DFT results

According to r2SCAN+rVV10, ordered CdTe0.125S1.875 in R3 has a shear modulus of 26 GPa and a tensile modulus of 69 GPa.
At the r2SCAN level, Ba3CrNb32O56 in P1 shows a mean atomic volume of 13 Å^3/atom.